Formula, Case, Theory, Remark, Transition-state energy referenced to the reactants at infinite separation [eV], "E_TS − E_IS, with the adsorbed state as initial state (IS) [eV]", "Change in transition-state energy on inhibition, inhibited minus uninhibited, most favourable site on each surface [eV]"
bare Ru(0001), "reaction Ti(NMe2)4 → Ti(NMe2)3* + NMe2* (Ti(NMe2)4 = tetrakis(dimethylamido)titanium) at a full inhibitor layer of acetylacetone (enol) (bound by Hacac → C5H7O2* + ½ H2; 2.5 per nm²), less one molecule per cell,, 1.57 nm² cell", optB88-vdW//r²SCAN+rVV10, "not checked against measurements; from a constrained structure, not a true saddle; the inhibitors move aside, over an unknown barrier", 0.94, 2.01, 3.22